[r2SCAN+rVV10] NiAu8In5 (Amm2): density of states N(E) averaged over approximately EF ± 0.4 eV = 0.328 states/eV per atom
[DFT (PBEsol)] PdTl2Br4Cl2 (I4/mmm): lattice parameter a = 7.090 Å, c-axis length = 9.784 Å, crystal density = 6.115 g/cm³, avg. NN distance rNN = 2.645 Å
[DFT-LDA] Nb5CN4 (R-3m): average volume per atom = 10 Å3/atom
[DFT (PBEsol)] Mn2Mo2Cr3Ru (Pmmm) (remark: doubtful): density of states N(E) averaged over approximately EF ± 0.2 eV = 1.049 states/eV per atom, spin polarisation in the vicinity of the Fermi level = 45.72 %, Voigt–Reuss–Hill shear modulus = 107.0 GPa, E_Hill = 272.7 GPa, largest atomic spin magnetic moment = 2.823 μ_B, isotropic Poisson ratio (VRH) = 0.274
[DFT-LDA] CsNa2TaSe4 (I-42m): ΔHf = -1.0 eV per atom
[MACE-MPA-0 (machine-learned potential)] Y4AlSb5 (I4/m): C44 = 15.83 GPa, isotropic Poisson ratio (VRH) = 0.279, aggregate compressional wave velocity VP = 3.832 km s⁻¹, speed of sound (shear waves, polycrystal) = 2.121 km s⁻¹, θD from elastic constants = 228.2 K
[r2SCAN meta-GGA] Hf2TiVO8 (Pmm2), -0.8% uniaxial strain along [010]: magnetization M = 0.1 Bohr magnetons per atom
[DFT (PBEsol)] NaLiRaSnSe4 (I-4), biaxial ε∥ = -2.4%, (001) plane: computed bandgap = 1.9 eV